When the gas-phase dissociative ionization e⁻ + Rh(Me-amd)(C2H4)2 → Rh(Me-amd)(C2H4)⁺ + C2H4 + 2 e⁻ (Me-amd: N,N'-dimethylacetamidinato) is calculated with r²SCAN-D4//ωB97X-D3(BJ) (remark: not checked against measurements), the thermochemical reaction threshold ΔE(0 K) is 8.06 eV.

We ran rev-vdW-DF2//r²SCAN+rVV10 on the removal of one surface atom as H2O(g) on hydroxylated monoclinic ZrO2(-111), with 4.5 bridging OH per nm², after adsorbing 4.5 HCl per nm² (1.33 nm² cell) (remark: not checked against measurements; a rebuilt layer, which a real surface needn't reach; an upper bound) and found that its energy cost of removal at the easiest site found, with any ligands abstracted from the surface is 1.07 eV.

When the gas-phase reaction MoOF4 + SiF(OH)(OSiH3)2 → MoO(OSiF(OSiH3)2)F3 + HF (second reactant: a molecular model of a silanol beside a fluoride; surface modeled: silica) is calculated with transition-state theory with Eckart tunneling on ωB97M-V//ωB97X-D3(BJ) (ωB97X-V for some structures) (remark: not checked against measurements), the log10 k at 100 °C (high-pressure limit, k in cm³ molecule⁻¹ s⁻¹) is -18.3, the log10 k at 200 °C (high-pressure limit, k in cm³ molecule⁻¹ s⁻¹) is -17.9, the log10 k at 300 °C (high-pressure limit, k in cm³ molecule⁻¹ s⁻¹) is -17.6 and the log10 k at 400 °C (high-pressure limit, k in cm³ molecule⁻¹ s⁻¹) is -17.4.

We ran HSE06-D3//r²SCAN+rVV10 on EtSH adsorbed on bare bixbyite Y2O3(111) (not dissociated, surface concentration 0.52E14 cm-2) (remark: not checked against measurements; at best metastable, as a reacted form is lower in r2SCAN+rVV10) and found that its adsorbate binding energy Eb (more negative = stronger binding) is -1.17 eV.